According to r²SCAN, ScCo2NiB (P4/mmm) has a logarithmic derivative of the magnetic moment with respect to volume of 3.22 and an inverse volume compressibility of 150 GPa.
According to r²SCAN, the Y-Cu-Al compound Y₂CuAl₃ (Cm, #8) has a logarithmic derivative of the magnetic moment with respect to volume of 0.54 and an inverse volume compressibility of 81.3 GPa.
At the r²SCAN level, titanium manganese gallium carbide (TiMn₃Ga₂C₂) (P3m1, #156) shows a logarithmic derivative of the magnetic moment with respect to volume of 0.81 and an inverse volume compressibility of 159 GPa.
According to r²SCAN, iron aluminum boride (Fe₃Al₂B₂) (Cmmm, #65) has a logarithmic derivative of the magnetic moment with respect to volume of 1.75 and an inverse volume compressibility of 169 GPa.
At the r²SCAN level, hexagonal perovskite Ir₂MgBa₃O₉ shows a logarithmic derivative of the magnetic moment with respect to volume of 0.72 and an inverse volume compressibility of 121 GPa.
At the r²SCAN level, the Ta-Ru-Rh-In compound TaRuRhIn (F4̄3m, #216) shows a logarithmic derivative of the magnetic moment with respect to volume of 2.55 and an inverse volume compressibility of 223 GPa.
At the r²SCAN level, barium copper fluoride (BaCuF₆) (R3̄m, #166) shows a logarithmic derivative of the magnetic moment with respect to volume of 0.02 and an inverse volume compressibility of 52.4 GPa.
At the r2SCAN+rVV10 level, CrV2Te6 (C2/m) shows a logarithmic derivative of the magnetic moment with respect to volume of 0.36 and an inverse volume compressibility of 33.7 GPa.
According to r²SCAN, CaSc2Ni9 (R-3m) has a logarithmic derivative of the magnetic moment with respect to volume of 1.82 and an inverse volume compressibility of 151 GPa.
At the r²SCAN level, yttrium iron aluminum boride (YFe₂Al₂B) (P4/mmm, #123) shows a logarithmic derivative of the magnetic moment with respect to volume of 2.15 and an inverse volume compressibility of 107 GPa.
At the r²SCAN level, yttrium zirconium iron boride (YZrFe₆B₄) (Pmmm, #47) shows a logarithmic derivative of the magnetic moment with respect to volume of 1.71 and an inverse volume compressibility of 191 GPa.
At the r²SCAN level, Ti2Co2Pd (P4/mbm) shows a logarithmic derivative of the magnetic moment with respect to volume of 2.51 and an inverse volume compressibility of 165 GPa.